Simulation summary

1. clean (110) surface of tungsten, O atom (bonded to C and Hf, and to W of the surface; one of 3 alike) of intact adsorbed Hf(OMe)4, surface coverage 0.88 nm⁻²: PBEsol ΔSCF on r2SCAN+rVV10 geometries (remark: its lab check passed, but had no case like this) core-level O 1s binding energy (from the Fermi level, calibrated to one measured line) 531.85 eV